Computed values

With rev-vdW-DF2, we obtain for a single Mg_Si substitutional defect in the first atomic layer of tetragonal MoSi2(110) with mixed Mo/Si termination (remark: this method missed its lab check on pure metals) a substitution energy of Mg for Si relative to bulk Mg and bulk Si of 0.10 eV and an energy of the impurity at this site relative to the same kind of site 4.5 Å deep (negative means more stable here) of -1.35 eV.

With r2SCAN+rVV10 on rescaled rev-vdW-DF2 geometries, we obtain for a substitutional Pt atom in the top layer of Ru(10-11) (remark: the same calculation in rev-vdW-DF2 missed its lab check on pure metals) a substitution energy of Pt for Ru relative to bulk Pt and bulk Ru of -0.88 eV and an energy of the impurity at this site relative to the same kind of site 4.4 Å deep (negative means more stable here) of -0.85 eV.